First-principles data

| Crystal | Case | Method | Remark | Result |
|---|---|---|---|---|
| decomposition Mo((CH₃)₃CN)2(N(CH₃)₂)2(a) → Mo(CH₃C(CH₂)(CH₃)N)((CH₃)₃CN)(N(CH₃)₂)2(a) + H(a) on pre-covered Mo(110), 9.1 CO nm⁻² | 1.75 nm² cell | RPBE//rev-vdW-DF2 | the barrier may be far too high, as the path may not begin at the reactant's lowest pose; the reactant is unbound in this method, so this means little | reaction barrier measured from the adsorbed reactant 1.35 eV |
| (CH₃)₃CNH₂* → CH₃C(CH₂)(CH₃)NH₂* + H* on Ru(0001) with 3.1 Me-amd per nm² | 1.59 nm² cell, Me-amd: N,N'-dimethylacetamidinate | rev-vdW-DF2 | this method missed its lab check on clean surfaces' barriers | reaction barrier measured from the adsorbed reactant 1.14 eV; transition-state energy relative to the gas-phase reactant 0.77 eV |
| CH₂CCHNCH* → CH₂CCHN* + CH* on the Al/Cu-terminated θ-CuAl₂(101) surface | - | r2SCAN+rVV10//rev-vdW-DF2 | the same calculation in rev-vdW-DF2 missed its lab check; the surface itself rearranges | reaction barrier measured from the adsorbed reactant 1.28 eV |
| bond cleavage in SiH(CH₃)₃* to yield Si(CH₃)₃* and H* on Ir(111) with an acetylacetonate adlayer of 3.1 ligands nm⁻² | 1.61 nm² cell, acac: acetylacetonate | rev-vdW-DF2 | this method missed its lab check on clean surfaces' barriers; the layer has a lower arrangement that the search missed; the barrier may be too high, as the path starts above the reactants' lowest state; the layer rearranges into a higher form than its reference, and a lower one may exist; the search may have missed a lower arrangement of the layer | reaction barrier measured from the adsorbed reactant 1.04 eV; transition-state energy relative to the gas-phase reactant 0.71 eV |
| formation of AlCl₂* and Cl* from AlCl₃* on the Al/Ni-terminated NiAl(110) slab with CH₂CHCH₂ preadsorbed at a surface density of 3.2 nm⁻² | 0.94 nm² cell | optB88-vdW//rev-vdW-DF2 | the same calculation in rev-vdW-DF2 missed its lab check on clean surfaces' barriers; the surface itself rearranges | reaction barrier measured from the adsorbed reactant 0.53 eV; change in transition-state energy from the clean surface, with both energies relative to the gas -0.03 eV |
| reaction AlH2(Me-amd)* → AlH(Me-amd)* + H* on Al-terminated Ni2Al3(10-11) | Me-amd: N,N'-dimethylacetamidinate | optB88-vdW//rev-vdW-DF2 | the same calculation in rev-vdW-DF2 missed its lab check | reaction barrier measured from the adsorbed reactant 0.73 eV; transition-state energy relative to the gas-phase reactant -2.28 eV |
| surface step CH₃OH* → CH₃* + OH* on Rh (211) precovered by 1.7 (EtCp) per nm² | 1.78 nm² cell | RPBE//rev-vdW-DF2 | a lower path, on which other bonds change too, may exist | reaction barrier measured from the adsorbed reactant 1.71 eV; reverse activation barrier from the separately adsorbed products 2.61 eV; transition-state energy relative to the gas-phase reactant 1.69 eV |
| the reaction Si2Cl6* → 2 SiCl3* on Si-terminated tetragonal MoSi2(112) precovered with 12.1 F per nm² | 1.24 nm² cell | rev-vdW-DF2 | this method missed its lab check on clean surfaces' barriers; the surface itself rearranges; may include a further rebuilding of the surface; only an estimate, as no saddle converged | reaction barrier measured from the adsorbed reactant 2.86 eV; transition-state energy relative to the gas-phase reactant 2.29 eV |